Q: What does r2SCAN+rVV10 give for the reaction RuCp2 → C10H9Ru* + H* (by C-H scission, on the surface's metal atoms; RuCp2 = bis(cyclopentadienyl)ruthenium) on W(110), with half a layer of O in threefold hollows (2×1) (1.13 nm² cell)?
A: The transition-state Bader charge of the reacting W atom is 0.62 e, the transition-state Bader charge of the reacting C atom is -0.42 e and the transition-state Bader charge of the reacting H atom is -0.07 e.

Q: What does transition-state theory on rev-vdW-DF2//r2SCAN+rVV10 give for bis(ethylcyclopentadienyl)ruthenium adsorbed on a full inhibitor layer of p-toluidine (bound by toluidine → C7H8N* + ½ H2; 4.0 per nm²), less one molecule per cell, on bare Cu(111) (1.48 nm² cell, gas at 10 Pa) (remark: not checked against measurements; with estimated vibrations)?
A: The log10 θ<sub>eq</sub> of the intact molecule at 250 °C, neglecting reactions is -8.3.

Q: What does r2SCAN+rVV10 give for the reaction Ru(acac)2(CO)2 → Ru(acac)2(CO)* + CO (Ru(acac)2(CO)2 = bis(acetylacetonato)dicarbonylruthenium) at a full inhibitor layer of acetic acid (bound by AcOH + OH* → C2H3O2* + H2O; 0.7 per nm²) on methylated amorphous SiO<sub>2</sub> with 2.8 Si-CH<sub>3</sub>/nm² and 1.4 OH/nm² (model of SiOCH) (slab cell with a surface area of 1.45 nm²) (remark: not checked against measurements; crowded by its periodic images; one patch of a glass that a learned potential made; the slab may have a lower form)?
A: The activation energy E<sub>a</sub> referenced to the adsorbed state is 2.25 eV.

Q: What does r2SCAN+rVV10 give for the reaction [C6H6N]* + GaMe3 → Me* + [C6H6N]GaMe2 (GaMe3 = trimethylgallium) at a full inhibitor layer of aniline (bound by aniline + OH* → C6H6N* + H2O; 4.2 per nm²), less one molecule per cell, on OH-terminated amorphous HfO<sub>2</sub> (6.7 OH nm⁻²) (slab cell with a surface area of 1.19 nm²) (remark: not checked against measurements; from a constrained structure, not a true saddle; one patch of a glass that a learned potential made; the products lie above the transition state)?
A: The apparent barrier (transition state vs. separated reactants) is 0.49 eV.

Q: What does transition-state theory on optB88-vdW//r2SCAN+rVV10 give for tricarbonyl(cycloheptatriene)molybdenum adsorbed on a full inhibitor layer of aniline (bound by aniline → C6H6N* + ½ H2; 4.5 per nm²) on bare TiN(100) (1.78 nm² cell, gas at 10 Pa) (remark: not checked against measurements; with estimated vibrations)?
A: The log10 θ<sub>eq</sub> of the intact molecule at 250 °C, neglecting reactions is -8.7.

Q: What does transition-state theory on rev-vdW-DF2//r2SCAN+rVV10 give for the reaction O-H* + AlMe2(OiPr) → O-AlMe2* + iPrOH (AlMe2(OiPr) = isopropoxodimethylaluminium) at a full inhibitor layer of aniline (bound by aniline + OH* → C6H6N* + H2O; 4.5 per nm²), less one molecule per cell, on OH-terminated amorphous Al<sub>2</sub>O<sub>3</sub> (7.2 OH nm⁻²) (1.11 nm² periodic slab, gas held at 10 Pa) (remark: not checked against measurements; from a constrained structure, not a true saddle; one patch of a glass that a learned potential made; the slab has a lower form; the top may be a constrained point on the way into the layer; with estimated vibrations)?
A: The log10(k/s⁻¹) from the adsorbed state at 250 °C is 0.8.

Q: What does r2SCAN+rVV10 give for the reaction O-H* + Mo(NtBu)2(NMe2)2 → O-Mo(NtBu)2(NMe2)* + HNMe2 (Mo(NtBu)2(NMe2)2 = bis(tert-butylimido)bis(dimethylamido)molybdenum) on model Ru native oxide: disordered RuO<sub>2</sub> overlayer on Ru(0001), 3.8 OH per nm² (slab cell with a surface area of 1.57 nm²) (remark: this method missed its lab check on barriers; a lower path may exist; includes a change of the surface's moments; one patch of a glass that a learned potential made)?
A: The activation energy E<sub>a</sub> referenced to the adsorbed state is 0.75 eV.

Q: What does r2SCAN+rVV10 give for the reaction C5H9O2* + H2 → tBuCOOH + H* at a full inhibitor layer of pivalic acid (bound by tBuCOOH → C5H9O2* + ½ H2; 3.8 per nm²) on bare Ru(0001) (1.57 nm² cell)?
A: The d<sub>TS</sub>(H–O) of the bond formed in the reaction is 1.26 angstrom, the H-H distance at the transition state, for a bond that the reaction breaks is 1.09 angstrom, the shorter of the two scissile oxygen–ruthenium bond distances at the transition state is 2.12 angstrom, the oxygen–ruthenium distance in the transition state for the longer of the two such bonds broken in the reaction is 2.61 angstrom, the lower bound on the imaginary frequency along the reaction coordinate at the transition state is 1078 1/cm and the zero-point energy difference between the transition state and the separated reactants is 0.04 eV.

Task: estimate the transition-state theory on r2SCAN+rVV10 result for the reaction C4H10O3P* + H* → BuPO3H2 at a full inhibitor layer of butylphosphonic acid (bound by BuPO3H2 + OH* → PC4H10O3* + H2O; 1.4 per nm²) on amorphous WO<sub>3</sub> with an OH density of 4.1 nm⁻², as a model of native W oxide (slab cell with a surface area of 1.46 nm²) (remark: this method missed its lab check on layers' densities and losses; one patch of a glass that a learned potential made; the reference surface relaxed to a lower form).
Answer: Arrhenius activation energy in the forward direction at 250 °C 0.08 eV, base-10 logarithm of the forward frequency factor in s⁻¹ at 250 °C 12.9, log10 of the forward rate constant in s⁻¹ at 250 °C 12.2, activation energy from the local Arrhenius slope for gaseous product desorption at 250 °C 2.41 eV, log10 of the prefactor of desorption of the gaseous product in s⁻¹ at 250 °C 21.1 and decadic logarithm of the rate constant for release of the gaseous product from the surface in s⁻¹ at 250 °C -2.1

Task: estimate the transition-state theory on rev-vdW-DF2//r2SCAN+rVV10 result for Mo(CO)6 adsorbed on a full inhibitor layer of benzenethiol (bound by PhSH → C6H5S* + ½ H2; 2.0 per nm²), less one molecule per cell, on clean Mo(110) surface (slab cell with a surface area of 1.54 nm²) (remark: not checked against measurements; the adsorbed molecule has taken so much charge that it has all but reacted; with estimated vibrations).
Answer: Arrhenius activation energy of molecular desorption at 250 °C 4.87 eV, log10 of the rate constant for non-dissociative desorption in s⁻¹ at 150 °C -37.4, log10 of the rate constant for non-dissociative desorption in s⁻¹ at 250 °C -26.3 and log10 of the rate constant for non-dissociative desorption in s⁻¹ at 350 °C -18.8

Task: estimate the transition-state theory on r2SCAN+rVV10 result for the reaction O-H* + MoCp2H2 → O-MoH(C5H5)2* + H2 (MoCp2H2 = bis(cyclopentadienyl)dihydridomolybdenum) on OH-terminated amorphous Ta<sub>2</sub>O<sub>5</sub> (4.7 OH nm⁻²) (1.27 nm² periodic slab, gas held at 10 Pa) (remark: this method missed its lab check on sticking probabilities; a lower path may exist; a structure isn't fully relaxed; one patch of a glass that a learned potential made; the slab has a lower form).
Answer: Arrhenius activation energy of the surface reaction starting from the adsorbed state at 250 °C 1.35 eV, log10 of the first-order pre-exponential factor for reaction of the adsorbed species in s⁻¹ at 250 °C 12.9, log10(k/s⁻¹) from the adsorbed state at 250 °C -0.2, log10 of the rate constant of the reverse reaction in s⁻¹ at 250 °C -0.9 and log10 of the reactive sticking probability at 250 °C -6.2

Task: estimate the r2SCAN+rVV10 result for the reaction HfCl4 → HfCl3* + Cl* at a full inhibitor layer of aniline (bound by aniline → aniline*; 1.3 per nm²), less one molecule per cell, on clean Ir(111) surface (slab cell with a surface area of 1.59 nm²).
Answer: transition-state Hf–Cl distance (reacting atoms) 3.23 angstrom and transition-state Cl–Ir distance (reacting atoms) 2.53 angstrom

Q: What does transition-state theory on r2SCAN+rVV10 give for the reaction [C5H7O2]* + Zr(NMe2)4 → NMe2* + [C5H7O2]Zr(NMe2)3* (Zr(NMe2)4 = tetrakis(dimethylamido)zirconium) at a full inhibitor layer of acetylacetone (enol) (bound by Hacac + OH* → C5H7O2* + H2O; 3.0 per nm²) on hydroxylated monoclinic ZrO<sub>2</sub>(-111) with 4.5 bridging OH nm⁻² (1.33 nm² periodic slab, gas held at 10 Pa) (remark: not checked against measurements; a higher saddle may lie on the way; an unconfirmed saddle; other bonds change too; the product can fall back, so it assumes a further step that takes 1 s; with estimated vibrations)?
A: The log10 of the net turnover frequency in s⁻¹ at 150 °C, neglecting competing reactions is -41.1, the log10 of the net turnover frequency in s⁻¹ at 250 °C, neglecting competing reactions is -37.3 and the log10 of the net turnover frequency in s⁻¹ at 350 °C, neglecting competing reactions is -34.7.

Task: estimate the transition-state theory on r2SCAN+rVV10 result for the reaction Ru(EtCp)2 → Ru(EtCp)* + EtCp* (Ru(EtCp)2 = bis(ethylcyclopentadienyl)ruthenium) at a full inhibitor layer of (dimethylamino)trimethylsilane (bound by SiMe3(NMe2) + H* → SiC3H9* + C2H7N; 2.8 per nm²) on hydroxylated wurtzite ZnO(0001), with 5.6 bridging OH per nm² (1.44 nm² cell, gas at 10 Pa) (remark: not checked against measurements; from a constrained structure, not a true saddle; other bonds change too; the polar slab has an unscreened field; with estimated vibrations).
Answer: log10 of the first-order pre-exponential factor for reaction of the adsorbed species in s⁻¹ at 250 °C 13.6 and log10(k/s⁻¹) from the adsorbed state at 250 °C -40.2